r2SCAN with semicore states predicts that an In atom (bonded to 5 O at 2.05 to 2.57 Å) in In-Ga-Zn oxide (amorphous, 5:1:3 metal atomic ratio) (defect-free, melt-quenched sample 5) (remark: such values missed their lab check, which had only other elements; a learned potential made the glass; the sign means little, as η is near 1) has an indium-115 quadrupolar coupling C_Q of 364 MHz.

r2SCAN with semicore states gives an In atom (bonded to 6 O at 2.04 to 2.35 Å) (the lower in coupling of 2 such) in In-Ga-Zn oxide (amorphous, 3:2:1 metal atomic ratio) (defect-free, melt-quenched sample 5) (remark: such values missed their lab check, which had only other elements; a learned potential made the glass; the sign means little, as η is near 1) an indium-115 quadrupolar coupling C_Q of 220 MHz.